[PBEsol] Al2Cu2Ru [Cm]: density of electronic states g(E) within roughly 0.2 eV on either side of the Fermi level = 0.320 states/eV per atom, polycrystalline shear modulus in the Voigt-Reuss-Hill approximation = 69.94 GPa, E_Hill = 183.9 GPa, directionally averaged bare plasma frequency = 3.320 eV, orientationally averaged ρλ figure of merit = 19.85 10⁻¹⁶ Ω m², ν_VRH = 0.315
[PBEsol] SnNi5 [Cmmm]: density of electronic states g(E) within roughly 0.2 eV on either side of the Fermi level = 1.405 states/eV per atom, polycrystalline shear modulus in the Voigt-Reuss-Hill approximation = 74.32 GPa, E_Hill = 198.7 GPa, ν_VRH = 0.337, polycrystalline longitudinal sound velocity = 5.570 km/s, v_t (polycrystal) = 2.764 km/s
[LDA] Au2LaSrP2 [P-3m1]: density of electronic states g(E) within roughly 0.2 eV on either side of the Fermi level = 0.371 states/eV per atom
[PBEsol] Zr4CN3 [I4/mmm]: density of electronic states g(E) within roughly 0.2 eV on either side of the Fermi level = 0.290 states/eV per atom, polycrystalline shear modulus in the Voigt-Reuss-Hill approximation = 171.5 GPa, E_Hill = 421.9 GPa, C11 = 568.6 GPa, C12 = 112.2 GPa, C13 = 108.1 GPa
[r2SCAN] manganese germanium nitride (MnGeN2) [P63/mmc], on the lattice of CoGeN2: density of electronic states g(E) within roughly 0.2 eV on either side of the Fermi level = 0.261 states/eV per atom, spin polarisation of the electronic states near the Fermi level = 2.11 %, maximum spin magnetic moment on a single atom = 2.629 μ_B [measured: unstrained MnGeN2 (phase not stated): ordered moment = 4.8 μB (for Mn, 4.2 K)]
[LDA] TaNiSi [C2/m]: density of electronic states g(E) within roughly 0.2 eV on either side of the Fermi level = 0.457 states/eV per atom
[SCAN] InAg3 [Pmm2] (remark: doubtful: the k-mesh, or the interpolation on it, may be too coarse): density of electronic states g(E) within roughly 0.2 eV on either side of the Fermi level = 0.277 states/eV per atom
[r2SCAN] Co3Rh [Pm-3m]: density of electronic states g(E) within roughly 0.2 eV on either side of the Fermi level = 0.783 states/eV per atom, mean Fermi velocity ⟨v_F⟩ = 4.335 10⁵ m/s, spin polarisation of the electronic states near the Fermi level = -58.99 %, maximum spin magnetic moment on a single atom = 2.093 μ_B
[rVV10] Pd2La2GeAs [P-6m2], at 2 GPa: density of electronic states g(E) within roughly 0.2 eV on either side of the Fermi level = 0.620 states/eV per atom
[r²SCAN+rVV10] CuSc2O [R3m], +3% biaxial strain in the (0001) plane, other dimensions held: density of electronic states g(E) within roughly 0.2 eV on either side of the Fermi level = 0.674 states/eV per atom, mean Fermi velocity ⟨v_F⟩ = 2.315 10⁵ m/s, E(ε) − E(0) = 20.76 meV/atom, avg. in-plane stress (+ = tension) = 7.162 GPa
[rev-vdW-DF2] TaW3 [Immm], +2% biaxial strain in the (001) plane: density of electronic states g(E) within roughly 0.2 eV on either side of the Fermi level = 0.383 states/eV per atom, mean Fermi velocity ⟨v_F⟩ = 7.523 10⁵ m/s, E(ε) − E(0) = 18.08 meV/atom, avg. in-plane stress (+ = tension) = 8.599 GPa
[PBEsol+SOC] ThCr2Si2-type Co2LaSi2 [I4/mmm]: density of electronic states g(E) within roughly 0.2 eV on either side of the Fermi level = 0.780 states/eV per atom
[rSCAN] NbSrO3 [R-3c]: density of electronic states g(E) within roughly 0.2 eV on either side of the Fermi level = 0.264 states/eV per atom
[SCAN] Al3Ti2Hf2 [P6/mmm]: density of electronic states g(E) within roughly 0.2 eV on either side of the Fermi level = 0.480 states/eV per atom
[PBEsol] ZnRa2SO6 [Fm-3m]: density of electronic states g(E) within roughly 0.2 eV on either side of the Fermi level = 0.453 states/eV per atom
[HSE06] RuCoMn2Y2Ge4 [C222]: density of electronic states g(E) within roughly 0.2 eV on either side of the Fermi level = 0.239 states/eV per atom, spin polarisation of the electronic states near the Fermi level = 40.73 %, maximum spin magnetic moment on a single atom = 3.983 μ_B